Computed values

## hexagonal Sn2Pt4YCa (P-6m2), Ag atom occupying a Pt lattice site (next to 3 Ca, 4 Pt, 3 Sn and 1 Y), substituted fraction x = 1/16
hybrid DFT (HSE06) results
energy of substitution: 1.1 eV

## hexagonal ZnAuRh2Ba4(11-20) surface (P-6m2), t_film = 4.5 Å
DFT (LDA) results
remark: doubtful: it includes the strain energy of another functional's geometry
specific surface energy: 0.8 J/m²

## RbK2Bi (Fm-3m)
DFT-PBEsol results
theoretical maximum gap around the Fermi energy: 0.327 eV
theoretical HOMO-LUMO energy gap ΔEHL: 0.327 eV

## tetragonal TiZn2O4 (P4322)
DSH results
theoretical maximum gap around the Fermi energy: 5.525 eV
theoretical HOMO-LUMO energy gap ΔEHL: 5.525 eV
measured: TiZn2O4 (cubic inverse spinel, Fd-3m): optical gap 3.56 eV (direct Tauc plot, phase assigned within multiphase powder, diffuse reflectance Tauc plot)

## trigonal RuNb2(10-10) surface (P-3m1), t_film = 7.8 Å
DFT (r2SCAN) results
density of electronic states g(E) within roughly 0.2 eV on either side of the Fermi level: 0.960 states/eV per atom

## orthorhombic CdTe(010) surface (Pbca), t_film = 9.2 Å
r2SCAN+rVV10 results
valence band maximum below the vacuum level: 5.6 eV
measured: CdTe (phase not stated): ionisation energy 5.78 eV (p-type, quoted as hole affinity)

## rhombohedral NiCo3Ti2 (R-3m), Sc atom occupying a Ti lattice site, substituted fraction x = 1/8
PBEsol+DMFT results
largest local d moment surviving at long times in the paramagnet: 0.377 μB
largest equal-time local magnetic moment of any d shell: 1.645 μB

## tetragonal In2Pd (I4/mcm), neutral In antisite on the Pd site, 24 atoms/cell
DFT (LDA) results
density of electronic states g(E) within roughly 0.4 eV on either side of the Fermi level: 0.414 states/eV per atom

## hexagonal Al3Pd2Y (P6/mmm), Ni atom occupying an Al lattice site, substituted fraction x = 1/18
r2SCAN+rVV10 results
density of electronic states g(E) within roughly 0.4 eV on either side of the Fermi level: 0.434 states/eV per atom

## triclinic Ir3Ti4(010) surface (P-1), t_film = 11.5 Å
DFT (r2SCAN) results
work function φ: 4.1 eV

## tetragonal InNi2Pu2 (P4/mbm)
DFT (r2SCAN) results
remark: not the ground state
density of electronic states g(E) within roughly 0.4 eV on either side of the Fermi level: 1.292 states/eV per atom
spin polarisation of the electronic states near the Fermi level: 57.52 %
maximum local spin moment: 4.751 μB

## In2B5N7 (Cm), Si substituting for B (site 4 of 5), 1 in 15
TM results
remark: doubtful: it includes the strain energy of another functional's geometry
energy of substitution: 0.1 eV

## CrB4 (Pnnm), (001) surface, 5.7 Å film
DFT (LDA) results
work function φ: 4.9 eV

## BeCu2I4 (I-42m), (101) surface, 10.5 Å film
WC results
remark: doubtful: it includes the strain energy of another functional's geometry
specific surface energy: 0.1 J/m²

## V11Co (Immm), (001) surface, 12.3 Å film
hybrid DFT (HSE06) results
density of electronic states g(E) within roughly 0.2 eV on either side of the Fermi level: 0.804 states/eV per atom

## tetragonal Sc5As4Se(110) surface (I4/m), t_film = 6.0 Å
hybrid DFT (HSE06) results
density of electronic states g(E) within roughly 0.2 eV on either side of the Fermi level: 0.333 states/eV per atom